Calculated properties

Crystal	Symmetry	Case	Method	Remark	Result
columbium (Nb)	Im-3m	Ti_Nb at the 1/2⟨111⟩ edge dislocation, b = 1/2⟨111⟩, line direction ⟨112⟩, slip plane (110), defect spacing of 8.0 Å along the line	GGA-PBEsol	-	shortest interatomic distance to Ti at the core 2.52 Å; Löwdin Q(Ti), core site 0.33 e; distance of the lowest-energy site from the dislocation core centre 0.7 Å; excess Voronoi volume of its most stable site in the clean dislocation core -3.1 %
m-zirconium(IV) oxide	-	scandium-vacancy pair (ScZr–VO), charge 0, spin 1/2, on the O site with 3 Zr at a mean 2.09 Å, about C1 symmetry, nucleus: O with 3 Zr at 2.11 to 2.30 Å and 1 Sc at 2.22 Å, 4.44 Å from the atom with the most spin	PBEsol on HSE06 geometries	-	Fermi contact hyperfine coupling a_iso of ¹⁷O -5.51 MHz; anisotropic ¹⁷O hyperfine coupling constant b (A∥ = a + 2b) -3.29 MHz; ¹⁷O nuclear quadrupole coupling e²Qq/h 0.84 MHz; net spin within the atom's Voronoi cell 0.051 electrons
α-cristobalite SiO2 (101) with a trimethylsiloxy grafting density of 2.4 nm⁻² and a surface OH density of 2.4 nm⁻²	-	C atom (in a molecule with no bond to the surface; bonded to 3 H and C; 2.2 Å above the adsorbate-free surface's top heavy atom) of intact adsorbed Hf(MeCp)2Me(OMe), areal coverage of 0.61 per square nanometer	PBEsol ΔSCF on r2SCAN+rVV10 geometries	not checked against measurements; one of several forms of this termination	core-level C 1s binding-energy shift (relative to C bonded to 3 H and C in gaseous Hf(MeCp)2Me(OMe)) -0.81 eV
amorphous Ta2O5 with 4.7 OH groups/nm²	-	Ti atom (in Cl3Ti; bonded to 3 Cl, and to 3 O of the surface) of the adsorbed product of the step O-H* + TiCl4 → O-TiCl3* + HCl, areal coverage of 0.79 per square nanometer	PBEsol ΔSCF on r2SCAN+rVV10 geometries	not checked against measurements; one small patch, and a learned potential made the glass; the surface is metastable, as it has a lower form; the product may have lower forms; less sure, as electrons probably drifted into a level that the hole pulls down; less sure for a transition metal in a compound	Ti 2p3/2 core-level shift with respect to Ti bound to 4 Cl atoms in gaseous TiCl4 -2.16 eV
IrAl	Pm-3m	Ni migration by the vacancy mechanism, on Al's site, paired with a vacancy of Al	RPBE on r2SCAN geometries	the same calculation in r2SCAN missed its lab check; may not be converged with the cell's size	E_a for diffusion at constant c_v 2.84 eV
amorphous In-Ga-Zn-O (In:Ga:Zn = 2:1:3)	-	Zn atom (bonded to 4 O; to 5 O without the defect; 2.43 Å from the defect) at interstitial H (charge -1; as a hydroxyl; nearest metals Zn at 2.4 Å, Zn at 2.5 Å, Ga at 2.5 Å, In at 2.8 Å and Ga at 3.0 Å)	r²SCAN	not checked against measurements; a learned potential made the glass; metals trap two of the electrons, and in HSE06 such forms are almost never as stable as charge +1; includes a lasting rearrangement of the glass; without the cell's charged background, about 0.2 eV higher per unit of positive charge; with the core hole its sign may differ	initial-state zinc 1s core-electron binding energy minus its mean value in the film without defects -0.30 eV; change in the atom's initial-state Zn 1s binding energy on introducing the defect -0.07 eV
intermediate in the aqueous cleavage of the Si-O bond of Si(OH)2-O in the ring Si(OH)2O(SiH2O) (a cluster model of strained SiO2) by H2F3⁻	-	3 further explicit waters, etchant at 1 mol/L, associative path; at this point: adduct	B3LYP-D4/C-PCM	-	distance between the central Si and the leaving O 1.844 Å; new Si–F bond length 1.698 Å; angle subtended at the central atom by the added group and the leaving group 173 °
Si(100)-(2×1), with one Cl on each dimer atom	-	etch step (*O)(*Si)(*SiCl)SiCl + Cl(g) → Si-Cl-Si, with the radical bridging the two atoms whose bond has parted (Cl• breaking the Si-Si dimer bond; O inserted in one of its back bonds), 1.18 nm² cell	r2SCAN+rVV10	its electronic state is in doubt	d(Si–Cl) of the new bond in the product 2.20 Å
hydroxylated wurtzite ZnO(0001) surface with 5.6 OH per nm² in bridge sites	-	surface O atom (bonded to 2 H and Zn; donating 2 H bonds to O; 0.5 Å above the adsorbate-free surface's top heavy atom) beside reacted SiHMe3 (split into C3H9Si (on O) and H (on Zn)), areal coverage of 0.92 per square nanometer	PBEsol ΔSCF on r2SCAN+rVV10 geometries	its lab check passed, but had no case like this; the slab has an unscreened polarization field; the slab's own field lowers the top's lines by roughly 0.2 eV against the substrate's; other products may be lower	O 1s binding energy (referenced to the vacuum level of the adsorbate-free surface, calibrated to one measured line) 536.09 eV; O 1s CLS relative to the substrate component 2.56 eV
2×1 reconstructed Si0.5Ge0.5(100) surface, each dimer atom bearing one H, with O added at a density of 13.1 per square nanometre	-	recoil ejection of OH from the surface, OH with 1 O-Si bond to the surface given 7.268 eV of translational energy straight out along the normal, its O starting 0.26 Å under the highest atom, single run in a 1.22 nm² cell at 0 K	r2SCAN molecular dynamics	-	sphere-integrated magnetic moment on the OH fragment after 6.23 fs 0.00 Bohr magnetons; sphere-integrated magnetic moment on the OH fragment after 13.83 fs 0.00 Bohr magnetons; sphere-integrated magnetic moment on the OH fragment after 22.8 fs 0.47 Bohr magnetons; sphere-integrated magnetic moment on the OH fragment after 34.8 fs 0.63 Bohr magnetons; sphere-integrated magnetic moment on the OH fragment after 49.8 fs 0.67 Bohr magnetons; sphere-integrated magnetic moment on the OH fragment after 66.3 fs 0.67 Bohr magnetons
amorphous gallium-zinc oxide (1:1 Ga:Zn)	-	O atom (of those within 4 Å) whose 1s level changes most at an O vacancy (charge 0)	r2SCAN ΔSCF	not checked against measurements; a learned potential made the glass; some sites include a lasting rearrangement of the glass	O 1s BE shift vs. the defect-free film's O mean (average of 32 sites) -0.10 eV; O 1s chemical shift with respect to the average O 1s binding energy in the defect-free film, lowest of 32 sites -1.11 eV; XPS binding-energy shift of O 1s from the oxygen average in the defect-free film (highest value among 32 sites) 0.71 eV; O 1s binding energy shift scatter (1σ, 32 sites) 0.44 eV; mean core-level binding-energy shift ΔE_B of O 1s (10 sites bonded to 2 Ga and 1 Zn, zero at the O average of the defect-free film) -0.01 eV; mean core-level binding-energy shift ΔE_B of O 1s (6 sites bonded to 2 Ga and 2 Zn, zero at the O average of the defect-free film) 0.22 eV
amorphous Al3O3N	-	one Ne atom, at one cell's lowest site, centred 2.2 Å from the nearest atom of the undisturbed glass, closest contact Ne to O 2.36 Å	rev-vdW-DF2 on r2SCAN+rVV10 geometries	not checked against measurements; a learned potential made the glass	solution energy (relative to the free gas, negative if bound) 0.77 eV
interstitial oxygen close to the interface of Al2O3 with the (0001) face of 4H-SiC	-	Al2O3/4H-SiC(000-1) C-face interface 2, 0.4 Å into the amorphous Al2O3, neighbours 1 Al, 1 C at q = +1 and 1 Al, 1 C at q = 0	TASK	one site in one model; one charge is only metastable; the same calculation in HSE06 missed its lab check	ε(+1/0) − E_VBM, 4H-SiC -0.07 eV
nitrogen on the oxygen site near the interface of a-HfO2 on a-InGaZn4O7	-	2.7 Å into the a-InGaZn4O7 from interface 1	TASK	one site in one model; includes a wider rearrangement of the stack; an unsure charge correction; its depth differs with its charge; the same calculation in HSE06 missed its lab check	ε(+4/0) − E_VBM, a-InGaZn4O7 1.06 eV; ε(+4/-1) − E_VBM, a-InGaZn4O7 1.08 eV
pristine copper (111) substrate	-	C atom (bonded to 3 H and O; C-O 1.42 Å; one of 2 alike) of intact adsorbed Al(OMe)3, areal coverage of 1.14 per square nanometer	RPBE ΔSCF on r2SCAN+rVV10 geometries	not checked against measurements	core-level C 1s binding-energy shift (relative to C bonded to 3 H and O in gaseous Al(OMe)3, after adding the adsorbate-free surface's work function) -1.73 eV
clean InP(110) surface with an adsorbed In_4 cluster	-	most stable configuration found, no reaction with the surface	r2SCAN+rVV10	this method missed its lab check; the flat form isn't level	binding energy per atom relative to isolated adatoms (positive = bound) 0.30 eV; energy cost of splitting off one atom as an isolated adatom 0.44 eV; cluster binding energy per atom with respect to atoms in vacuum (> 0 if bound) 2.42 eV; fragmentation energy, N → 2 + 2 atoms, both fragments adsorbed 0.75 eV
bare β-Ga2O3(010)	-	reaction GaCl3(CH3CN)2* + 3 H* (on O) → Ga vacancy holding 3 H + GaCl3(CH3CN)2(g) at a top Ga atom (originally bonded to 3 O), 1.37 nm² cell	rev-vdW-DF2//r2SCAN+rVV10	not checked against measurements; a state may be metastable; the surface is metastable, as it has a lower form	ΔE_des of the etch product 2.92 eV
magnesium aluminium oxide spinel	-	niobium substituting for aluminum (NbAl)	HSE	-	q_max (stable charge states) 2 e; minimum stable charge q_min -1 e
hafnium zirconate (HfZrO4)	Pc	tantalum-yttrium pair (TaHf–YHf), polar orthorhombic phase, alternating Hf/Zr (001) layers, charge state +1, S = 1/2, approximately C1 symmetry	HSE	a lower, rearranged state exists	sum of Hf atomic spin populations -0.03 electrons; sum of O atomic spin populations 1.04 electrons; sum of Ta atomic spin populations 0.00 electrons; sum of Y atomic spin populations 0.00 electrons; sum of Zr atomic spin populations -0.01 electrons
zinc on the aluminum site near the interface of a-Al2O3 on a-InGaZnO4	-	interface 1, depth 5.0 Å into a-Al2O3, 5 oxygen neighbors	HSE	one site in one model; not converged with the cell's size; this method missed its lab check	ε(0/-1) − E_VBM, a-InGaZnO4 1.72 eV; trap level (0/-1) below E_C of a-InGaZnO4 0.91 eV; ε(0/-1) − E_VBM, a-Al2O3 1.50 eV; trap level (0/-1) below E_C of a-Al2O3 3.93 eV
gaseous LaPhCl2⁻	-	doublet, rearranged, anion of: dichloro(phenyl)lanthanum	ωB97X-D3(BJ)	-	charge on the La atom from Hirshfeld population analysis (HPA) 0.29 e; partial charge per Cl atom (Hirshfeld) -0.42 e; net Hirshfeld spin population at the La site 0.94; spin population (Hirshfeld) of each chlorine atom 0.01
non-crystalline Hf2Si2O5N2	-	reaction Hf-O + H2 → Hf-H + H-O of one molecule with one Hf-O bond, at one 2.11 Å bond picked for a low product, with the attacked Hf bonded to 4 O and 2 N, and the leaving O to 3 Hf at angles of 91° and 122° to the bond, in the product	r2SCAN+rVV10	a learned potential made the glass; other bonds change too	Hf(attacked)–O(leaving) distance 3.94 Å; distance between the attacked Hf and the attacking H of the molecule 1.96 Å; distance between the attacking H of the molecule and the transferred H 3.09 Å; distance between the leaving O and the transferred H 1.00 Å
bare RuAl(110) surface	-	ordered monolayer of the sulfonic acid C12H26O3S (R-SO3H → RSO3* + ½ H2, R = dodecyl)	rev-vdW-DF2	not checked against measurements; r2SCAN+rVV10's magnetism here may be an artefact; a small difference, which magnifies errors	energy change per molecule added on taking the packing density from 3.19 to 3.99 per nm² (negative if energy is released) -2.4 eV
alpha-Al2O3	R-3c	Ga on Al's site next to interstitial O, charge -1, spin 1/2, about C1 symmetry, nucleus: O with 3 Al at 1.81 to 1.96 Å and 1 Ga at 1.91 Å, 3.86 Å from the atom with the most spin	HSE	this charge is never the stable one	oxygen-17 hyperfine interaction tensor eigenvalue closest to zero -20.2 MHz; intermediate-magnitude principal value of the ¹⁷O hyperfine tensor -20.2 MHz; largest-magnitude principal value of the ¹⁷O hyperfine tensor -44.3 MHz; core correction A_1c to the ¹⁷O Fermi-contact hyperfine coupling 6.12 MHz
antipolar orthorhombic (Pbca) HfO2 with Ba on 6.25% of the cation sites and compensating vacancies on 3.12% of the O sites	-	clamped to the polar phase's (111) plane at -2% biaxial strain, in its own lowest orientation, one quasi-random Hf30Ba2O62 cell	r2SCAN+rVV10	not checked against measurements	film energy relative to the polar orthorhombic phase (Pca2_1) film -40.2 meV per formula unit
a Si dangling bond (backed by three N) with P in place of the Si near the interface of SiO2 on Si3N4 (model 2)	-	2.3 Å into the amorphous Si3N4 from interface 1	HISS	one site in one model; not checked against measurements	passivation reaction energy (negative if exothermic) exchanging atoms with black P and Si (Fermi level at mid-gap of amorphous Si3N4) 0.27 eV
WSi2(112) surface reaction WOF* → WF* + O* (tetragonal structure, Si-terminated slab, 9.6 at./nm² of preadsorbed O)	-	lateral cell area: 1.24 nm²	harmonic transition-state theory on optB88-vdW//rev-vdW-DF2	the same calculation in rev-vdW-DF2 missed its lab check on clean surfaces' barriers; the surface itself rearranges; the layer rearranges into a higher form than its reference, and a lower one may exist; the layer has a lower arrangement that the search missed; the barrier may be too high, as the path starts above the reactants' lowest state; the saddle has no imaginary mode on a rigid slab; the search may have missed a lower arrangement of the layer; may include a further rebuilding of the surface; the barrier may be too low, as DFT didn't follow the whole path	log10(k_1/s⁻¹), forward step, T = 200 °C -9.5; log10(k_1/s⁻¹), forward step, T = 300 °C -5.6; log10(k_1/s⁻¹), forward step, T = 400 °C -2.9
bare GaN(10-10) surface	-	surface Ga atom (bonded to 3 N, and to N of the adsorbate; level with the adsorbate-free surface's top heavy atom) beside reacted SiH3(NiPr2) (split into C6H16NSi (on Ga and N) and H (on Ga)), areal coverage of 1.01 per square nanometer	r2SCAN on r2SCAN+rVV10 geometries	other products may be lower	Bader atomic charge q(Ga) in the electronic ground state 1.58 e; q_Bader(Ga) with the core hole (hole charge included) 1.86 e
β-ZrF4(-111) surface	-	reaction Zr* + 4 F* + 4 SiH4(g) → Zr vacancy + ZrH4(g) + 4 SiH3F(g) at a top Zr atom (originally bonded to 6 F), A = 1.80 nm² per surface cell	RPBE//r2SCAN+rVV10	r2SCAN+rVV10 missed its lab check on which materials etch	total reaction energy per atom removed 5.75 eV
amorphous gallium-zinc oxide (1:2 Ga:Zn)	-	O atom (bonded to 3 Ga; 3.14 Å from the defect) at an O vacancy holding one H (charge -1; as H on metal; the missing O was bonded to 2 Ga and 1 Zn; nearest metals Zn at 1.8 Å, Ga at 1.9 Å, Ga at 2.1 Å, Zn at 2.7 Å and Ga at 3.4 Å)	r²SCAN	such values missed their lab check; a learned potential made the glass; metals trap two of the electrons, and in HSE06 such forms are almost never as stable as charge +1	C_Q (e²qQ/h) of ¹⁷O 5.37 MHz; EFG tensor asymmetry 0.13
InF3 (01-12) surface	-	ligand transfer F* + B(CH3)3 → CH3* + BF(CH3)2, which hands CH3 to a top In atom (originally bonded to 6 F), A = 1.17 nm² per surface cell	transition-state theory on ωB97M-V//r2SCAN+rVV10	r2SCAN+rVV10 missed its lab check on barriers; the products lie above the transition state	log10 of the unimolecular rate constant in s⁻¹ at 150 °C, adsorbed state to transition state 11.6; log10 of the unimolecular rate constant in s⁻¹ at 250 °C, adsorbed state to transition state 11.9; log10 of the unimolecular rate constant in s⁻¹ at 350 °C, adsorbed state to transition state 12.1
the aqueous cleavage of the Si-O bond of Si(CH3)3-OSiH3 (a cluster model of a low-k organosilicate) by H3PO4 with H3O⁺	-	3 further explicit waters, etchant at 1 mol/L, its parts already together, direct path with no adduct	PBE0-D3(BJ)/SMD//B3LYP-D4	this method missed its lab check	free energy of the product complex with respect to the isolated reactants at 25 °C 21.5 kJ/mol